## Ca2TaN3 (space group C2/c)
r2SCAN+D3(BJ)-ATM results
mh* (harmonic average over directions): 0.554 m_e

## Sr2SiO4 (strontium orthosilicate) (space group I4/mmm)
r2SCAN+D3(BJ) results
mh* (harmonic average over directions): 1.112 m_e

## Ba2AgO2F (space group R-3m)
r2SCAN+rVV10 results
remark: doubtful
mh* (harmonic average over directions): 2.930 m_e

## NaAlI4 (sodium tetraiodoaluminate) (space group I-4)
vdW-DF-cx results
remark: doubtful
mh* (harmonic average over directions): 2.190 m_e